Calculated properties

formula & space group & system & method & remark & isotropic ¹¹⁵In hyperfine coupling a [MHz] & axial ¹¹⁵In hyperfine coupling b (A∥ = a + 2b) [MHz] \\
\hline
bixbyite indium(III) oxide & Ia-3 & substitutional Os impurity at the In site, charge +1, spin 1, on the In site with 6 O at a mean 2.18 Å, about Ci symmetry, nucleus: In with 6 O at 2.12 to 2.29 Å, 3.36 Å from the atom with the most spin, mean of 2 alike & PBEsol on HSE06 geometries & the isotropic part lacks core polarization & 128 & 4.19 \\